Relaxed structures from a DFT study of Si on Hf's site near the interface of amorphous HfO2 on amorphous In3GaZn2O8

They can include metastable forms and reference structures, such as a clean host or a free molecule. Learned potentials proposed many of the starting structures, and made any amorphous part.

A periodic cell (Ga20Hf79In60O320SiZn40), relaxed in HSE06:
520
Lattice="11 11 0 -11 11 0 0 0 26.6804" pbc="T T T"
O 4.357 5.803 0.328
In 1.723 9.255 0.273
O 4.344 16.771 0.315
In 1.725 20.241 0.268
O -5.948 11.021 0.528
O 5.055 11.047 0.536
O -7.513 8.284 0.708
O 3.484 8.303 0.716
Ga 0.831 4.078 0.752
Ga 0.832 15.09 0.766
O -0.493 5.396 0.917
O -0.495 16.401 0.918
In -1.358 1.827 0.956
In -1.367 12.837 0.965
O 0.409 7.79 1.119
Zn -5.935 12.877 1.112
Zn 5.069 12.906 1.121
O 0.423 18.779 1.113
O -3.966 5.306 1.422
Zn -4.1 7.394 1.423
Zn 6.906 7.407 1.423
O -3.963 16.323 1.43
O -3.577 9.675 1.472
O 7.431 9.688 1.466
O -2.147 7.356 1.555
O -2.139 18.37 1.561
In -1.396 9.402 1.79
In -1.395 20.41 1.796
O 0.603 2.588 1.91
O 0.692 10.223 1.895
In -9.101 11.94 1.925
O 0.602 13.605 1.923
O 0.689 21.214 1.892
O 1.942 5.076 1.952
In -6.154 9.52 1.963
In 4.852 9.533 1.959
In 1.895 11.955 1.953
O 1.942 16.076 1.979
In 3.659 6.54 2.105
In 3.66 17.526 2.094
Zn -3.791 11.412 2.317
Zn 7.211 11.419 2.319
In -2.103 5.271 2.351
Ga 0.728 6.461 2.401
O -7.443 13.147 2.436
O 3.561 13.163 2.444
Zn -5.066 15.134 2.42
In -2.1 16.282 2.355
Ga 0.738 17.471 2.413
O -1.771 11.417 2.478
O 9.229 11.421 2.492
O -4.553 13.288 2.509
O 6.45 13.294 2.523
Zn 5.953 15.144 2.468
O -1.828 3.21 2.768
O -5.626 7.627 2.752
O 5.379 7.638 2.753
O -1.829 14.218 2.77
O -7.9 10.407 2.916
O 3.106 10.416 2.918
Zn 3.021 3.824 3.253
O 2.112 7.367 3.259
Zn 3.025 14.827 3.288
O 2.125 18.378 3.262
O 4.604 5.04 3.425
O 4.604 16.046 3.443
O -5.251 10.708 3.554
O 5.761 10.709 3.554
O -0.521 5.989 3.652
In 1.511 9.258 3.679
O -0.508 16.988 3.659
In 1.512 20.262 3.698
O -0.768 9.103 3.875
Zn -6.816 11.841 3.859
Zn 4.203 11.847 3.853
O -0.76 20.1 3.885
In -0.006 3.329 4.009
Zn 7.774 13.444 3.988
Zn -3.238 13.451 3.971
In 0.002 14.354 4.005
O -3.126 5.619 4.236
O -3.106 16.634 4.242
O 0.637 1.262 4.32
O 0.655 12.28 4.295
In -1.08 11.126 4.512
In 9.911 11.111 4.538
O 1.835 3.996 4.726
In -5.265 6.586 4.669
In 5.751 6.583 4.655
In -1.796 7.392 4.66
In -1.784 18.392 4.678
O 1.844 14.997 4.769
O -3.753 8.098 4.859
O 7.259 8.105 4.862
O -3.016 11.682 4.933
O 7.98 11.673 4.959
In -4.398 9.937 5.326
In 6.605 9.934 5.337
O -7.576 12.284 5.518
O 3.45 12.318 5.509
O -1.234 3.64 5.63
O 3.804 6.901 5.644
O -1.205 14.682 5.633
O -9.196 9.3 5.749
O 1.813 9.312 5.72
O -3.94 14.099 5.682
O 7.03 14.089 5.691
O 3.797 17.902 5.682
Ga -2.94 4.647 5.851
Ga -2.921 15.66 5.857
In 2.578 5.25 6.202
In 1.507 12.096 6.247
In 2.582 16.256 6.243
O -6.291 9.688 6.325
O 4.704 9.706 6.305
In -9.512 12.062 6.27
O -4.694 16.522 6.344
O -4.709 5.517 6.355
O -1.138 7.905 6.541
Ga -7.692 8.463 6.521
Ga 3.316 8.463 6.48
O -0.381 11.023 6.505
O 10.599 10.993 6.543
O -1.132 18.895 6.565
Zn -5.508 14.582 6.849
Zn 0.279 9.153 6.948
Ga -6.778 11.38 6.926
Ga 4.227 11.396 6.914
Zn 5.484 14.591 6.9
In -3.398 12.418 6.95
In 7.581 12.417 6.966
Zn 0.28 20.14 6.997
O -3.573 10.352 7.194
O 7.379 10.355 7.236
O -2.208 5.28 7.442
O 0.971 5.482 7.43
O -5.458 12.55 7.375
O 5.529 12.563 7.425
O 3.818 4.235 7.452
O 3.813 15.26 7.521
O -2.201 16.286 7.462
O 0.996 16.5 7.498
In -0.459 3.936 7.661
In -0.437 14.953 7.658
O 0.803 2.203 7.921
Ga -1.88 7.012 7.926
O -8.302 11.232 7.922
O 2.71 11.266 7.915
O 0.841 13.231 7.912
Ga -1.883 18.019 7.956
O -1.964 2.286 8.084
O -1.934 13.302 8.053
Zn -4.673 6.048 8.179
O 2.78 8.092 8.195
Zn -4.683 17.041 8.168
O 2.76 19.089 8.243
In -0.713 11.57 8.546
In 10.244 11.549 8.583
O -3.486 7.535 8.732
O 7.501 7.526 8.741
O 0.437 9.765 8.816
O -4.694 15.059 8.786
O 6.312 15.086 8.819
Zn 1.445 6.694 8.925
O 0.416 20.742 8.883
Zn 1.441 17.698 9.004
In -3.978 9.637 9.076
In 6.981 9.608 9.115
O -0.624 6.981 9.267
Zn 2.138 12.89 9.346
O -0.626 18.014 9.311
Zn -5.589 12.297 9.396
Zn 5.385 12.265 9.436
Zn -8.911 12.867 9.35
In 4.275 4.407 9.514
In 2.565 9.73 9.519
In -8.439 9.735 9.55
O 4.971 10.338 9.616
O -5.974 10.363 9.56
In 4.288 15.452 9.57
O -1.98 10.027 9.727
O -3.721 12.254 9.693
In -2.998 14.358 9.727
In -3.014 3.348 9.773
O -0.994 4.204 9.789
O 5.228 6.385 9.82
O 8.972 10.021 9.764
O 7.246 12.268 9.77
O -7.061 13.389 9.842
O -0.975 15.229 9.777
O -5.752 6.411 9.853
O 3.979 13.437 9.908
O 2.611 5.576 10.124
Ga -0.51 8.78 10.223
O 2.641 16.646 10.271
Ga -0.558 19.788 10.287
O -0.634 1.164 10.537
O -0.576 12.181 10.495
O 1.296 8.055 10.598
O 2.321 11.41 10.739
O 1.289 19.04 10.737
Ga -1.209 5.884 10.772
O -8.736 11.397 10.751
Ga -1.237 16.885 10.785
In -4.003 7.045 10.986
In 6.932 6.993 11.014
In 3.715 7.072 11.135
O -3.019 16.227 11.145
O 1.6 2.886 11.188
O -3 5.264 11.171
O 6.594 9.017 11.191
O -4.34 9.062 11.169
In -2.493 11.576 11.215
O 1.653 13.943 11.188
In 3.761 18.158 11.181
O -1.828 7.655 11.317
In 8.467 11.569 11.28
O -1.906 18.624 11.346
O -7.422 9.132 11.528
Ga -5.835 10.106 11.521
In -0.393 14.023 11.532
In -0.435 2.997 11.584
O 3.493 9.06 11.578
Ga 5.09 10.041 11.585
O -2.477 13.684 11.73
O -2.519 2.703 11.805
Zn 0.749 11.387 11.827
Zn -10.297 11.347 11.858
In -7.459 12.867 11.898
In 3.543 12.886 11.935
In 2.008 4.718 12.011
O -6.966 15.005 11.998
O -0.155 9.679 12.07
O 4.04 15.046 12.133
In 2.022 15.762 12.124
O -0.286 20.659 12.108
O -0.152 5.189 12.167
O -5.59 11.853 12.21
O -0.142 16.226 12.164
O 5.372 11.798 12.274
O 5.367 6.624 12.547
O -5.587 6.736 12.568
In 1.389 8.322 12.711
In 1.242 19.301 12.811
Zn -2.899 4.249 12.936
O 2.466 6.549 12.875
Zn -2.973 15.158 12.89
O -2.9 10.73 13.019
In -1.85 8.815 13.059
O 8.022 10.686 13.065
O -0.166 12.546 13.126
In -2.009 19.749 13.095
O -0.194 1.499 13.175
O 2.577 17.593 13.169
Ga -6.053 15.944 13.264
Ga 4.99 16.075 13.283
O -8.401 11.987 13.56
O 2.603 11.997 13.597
O 5.109 9.749 13.699
O -5.784 9.844 13.684
O -0.248 7.549 13.818
O -4.604 14.909 13.755
O 6.429 15.105 13.811
O -0.393 18.481 13.871
O 1.275 3.951 14.004
Zn 5.608 7.872 14.044
Zn -5.096 8.041 13.992
O 1.217 14.947 13.957
O -3.227 7.782 14.116
O 7.545 7.797 14.171
Hf 6.306 11.323 14.228
Hf -4.641 11.409 14.219
Hf 0.151 5.676 14.323
Zn -7.629 10.349 14.315
O -1.719 4.736 14.411
Zn 3.34 10.377 14.419
O -1.858 15.643 14.407
Hf -0.065 16.574 14.372
Zn -1.277 11.802 14.594
O 2.211 19.753 14.646
Hf 1.192 2.028 14.681
Zn 9.749 11.704 14.713
Hf 1.162 13.052 14.69
O 2.205 8.74 14.819
O 4.338 5.018 14.96
O 4.333 16.292 15.018
O -5.819 12.86 15.133
O 5.267 12.911 15.123
Hf 3.132 17.988 15.341
O -10.532 10.938 15.407
O 0.43 11.034 15.371
O -2.917 11.404 15.391
O 8.016 11.427 15.447
Zn -2.613 6.699 15.527
Zn -2.76 17.697 15.533
O -0.582 2.417 15.64
O -0.604 13.492 15.629
O 4.509 7.808 15.737
O -6.098 7.961 15.677
Hf -5.268 14.872 15.745
O 1.81 6.318 15.767
Si 2.883 7.584 15.817
Hf 5.875 14.902 15.778
O 1.462 16.929 15.807
O 5.684 10.65 16.116
O -0.775 5.991 16.2
O -5.108 10.733 16.201
O 2.449 13.422 16.232
O -7.868 10.671 16.28
O -8.558 13.3 16.255
O -1.022 16.97 16.255
Hf -1.647 3.917 16.375
O -3.981 5.467 16.36
O 2.993 10.784 16.35
O -3.503 13.752 16.404
O 7.567 13.859 16.385
Hf -1.813 14.889 16.424
O -4.029 16.387 16.378
Hf -9.628 9.737 16.675
Hf 1.188 9.902 16.766
Hf 4.314 12.227 16.839
Hf -6.64 12.136 16.881
O -3.292 7.916 17.065
O 7.594 7.916 17.066
Hf -5.138 8.903 17.187
Hf 5.782 8.917 17.217
Hf -3.183 11.915 17.311
Hf 7.836 12.006 17.344
O 4.704 14.381 17.332
O 2.484 18.821 17.26
O 2.487 8.065 17.369
O -0.177 8.295 17.43
O -6.402 14.356 17.383
O -0.22 19.307 17.383
O 0.273 4.162 17.525
O 0.113 15.122 17.592
Hf 0.623 17.428 17.627
Hf 0.7 6.411 17.659
O -1.439 10.685 17.676
O 9.458 10.722 17.713
Hf 2.162 3.327 17.903
Hf 1.98 14.333 17.921
O -1.683 2.131 18.239
O -2.238 4.727 18.158
O -2.369 15.659 18.232
Hf -3.846 6.025 18.33
O -5.018 12.253 18.347
O 5.96 12.272 18.283
O -1.76 13.066 18.303
Hf -3.919 17.01 18.331
Hf -1.98 19.825 18.344
O -5.646 7.384 18.434
Hf -1.938 8.821 18.375
O 5.286 7.403 18.451
O -6.46 9.891 18.504
O 4.519 9.916 18.544
O -3.729 10.015 18.525
O 7.184 10.008 18.478
O -9.695 10.69 18.477
O 1.254 10.758 18.561
O 2.233 5.247 18.702
O -7.603 12.834 18.704
O 3.353 12.914 18.682
O 2.174 16.192 18.703
O 0.95 2.19 19.112
Hf -0.466 0.599 19.223
O 0.874 13.184 19.177
Hf -0.551 11.601 19.316
O -5.03 15.805 19.305
O 6.06 15.784 19.286
Hf -0.85 3.715 19.402
Hf -7.348 8.152 19.382
Hf 5.256 14.003 19.427
Hf -0.948 14.702 19.441
O -0.25 5.915 19.492
O -2.611 7.194 19.513
Hf 3.661 8.204 19.475
Hf -5.73 13.982 19.465
O -0.307 16.905 19.499
O -2.656 18.2 19.488
O 1.56 7.773 19.804
O 1.534 18.743 19.757
O -0.979 9.518 20.046
Hf -5.077 10.694 20.025
Hf 5.909 10.731 20.022
O -0.968 20.486 19.991
Hf -8.478 11.682 20.122
Hf 2.491 11.74 20.13
O 6.848 13.415 20.481
O -4.144 13.463 20.536
Hf 1.584 5.821 20.648
Hf 1.542 16.808 20.629
O 3.656 17.56 20.632
O -1.12 1.987 20.688
O -2.238 4.504 20.685
O 3.666 6.58 20.692
O -8.258 9.724 20.741
O -6.448 12.034 20.749
O 4.524 12.063 20.723
O -2.289 15.537 20.728
O 2.728 9.784 20.786
O -1.185 12.997 20.763
O -5.914 9.03 20.897
O 5.077 9.066 20.932
O 0.533 4.033 21.032
O -10.348 11.206 21.004
Hf -1.659 6.343 21.148
O 0.634 11.237 21.062
O 4.339 14.709 21.135
O 0.475 15.042 21.057
Hf -1.685 17.367 21.129
Hf 0.726 9.117 21.228
O -6.681 14.696 21.165
Hf 0.721 20.087 21.185
O -3.65 10.634 21.377
O 7.353 10.634 21.351
O -8.674 12.938 21.735
O 2.311 12.987 21.745
O 0.139 7 21.888
O 0.124 18.005 21.877
Hf -3.477 3.49 21.953
Hf -3.473 14.505 22.016
Hf 0.345 2.178 22.081
O -2.913 7.613 22.102
Hf 0.32 13.203 22.116
O -2.942 18.621 22.099
Hf 4.42 16.51 22.216
Hf 4.419 5.499 22.258
O -4.557 5.213 22.364
O -4.568 16.221 22.402
O 2.284 16.663 22.521
O 2.284 5.654 22.554
Hf -7.077 9.147 22.595
Hf 3.916 9.178 22.638
Hf -2.76 9.528 22.668
Hf 8.234 9.535 22.656
Hf -6.816 13.156 22.669
Hf 4.177 13.181 22.659
O 1.986 8.586 22.846
O -0.746 9.411 22.824
O 1.983 19.578 22.82
O -0.756 20.414 22.795
O -2.114 5.36 23.053
O -6.778 11.04 23.125
O 4.211 11.081 23.137
O -2.123 16.37 23.079
O 6.222 13.375 23.231
O -2.086 2.632 23.26
O -6.175 7.378 23.257
O 4.811 7.399 23.29
O -4.78 13.374 23.271
O -2.071 13.634 23.307
O 4.06 15.072 23.623
O 0.608 0.699 23.717
O 0.61 11.71 23.747
O -6.943 15.054 23.658
O 0.441 3.271 23.819
Hf -3.713 6.587 23.789
Hf 1.367 6.883 23.834
O 0.447 14.29 23.848
Hf -3.71 17.598 23.805
Hf 1.367 17.881 23.816
O -2.367 10.921 24.248
O 8.635 10.928 24.234
O -3.7 8.649 24.258
O 7.312 8.659 24.264
Hf -1.272 4.233 24.551
O -7.775 12.827 24.568
O 3.234 12.877 24.586
Hf -1.276 15.244 24.578
Hf -0.473 10.272 24.709
Hf -3.441 12.709 24.685
Hf 7.556 12.716 24.656
Hf -0.47 21.266 24.686
O -7.227 9.202 24.84
O -0.045 5.924 24.913
O 3.776 9.241 24.858
O -4.85 11.205 24.944
O 6.153 11.215 24.938
O -0.045 16.936 24.914
O -5.219 5.811 24.993
O 5.777 5.824 25.003
O 2.829 17.314 25.031
O 2.827 6.329 25.055
O 0.607 19.527 25.238
Hf 1.183 1.916 25.257
O 0.605 8.527 25.251
Hf -6.86 11.118 25.267
Hf 4.145 11.161 25.284
Hf 1.179 12.924 25.285
O -2.955 3.519 25.468
O -2.554 6.24 25.458
O -2.959 14.518 25.498
O -2.557 17.241 25.481
Hf 3.856 4.361 25.622
Hf -6.49 7.393 25.584
Hf 4.511 7.417 25.591
Hf 3.853 15.334 25.594
Hf -3.697 9.901 26.078
Hf 7.316 9.916 26.072
O -0.135 0.588 26.189
O -0.4 3.133 26.205
O -1.693 9.162 26.219
O -0.144 11.59 26.214
O -0.403 14.134 26.222
O -1.684 20.169 26.215
O 2.169 3.524 26.28
Zn -4.241 4.682 26.304
O 2.166 14.537 26.296
Zn -4.234 15.702 26.31
Hf -0.962 7.121 26.365
O -5.737 14.217 26.44
O 5.274 14.189 26.395
Hf -0.956 18.13 26.366
O -4.938 8.304 26.548
O -8.61 11.292 26.506
O 2.386 11.318 26.512
O 6.064 8.324 26.552
O -3.036 11.968 26.629
O 7.976 11.977 26.611
